Simulation summary

Within HISS, the W_Hf defect near the amorphous HfO₂/1L WS₂ interface (2.8 Å into the amorphous HfO2 from interface 1, at a site bonded to 6 O) (remark: one site in one model; not converged with the cell's size; the same calculation in HSE06 missed its lab check) is found to have a transition level above valence band of monolayer WS2 (+2/+1) of 1.86 eV.